Q: What does r2SCAN+rVV10 give for a free-standing (110) film of 6 cation layers cut from rutile (P42/mnm) TiO2 (2×1 cell, bare, doped with 1 La for Ti and 1 F for O per 38 Å² cell, dopants in the middle layers) (remark: not checked against measurements)?
A: The min. La–F dist. is 2.92 Å and the mean Δ(bond vector) far from dopants is 0.05 Å.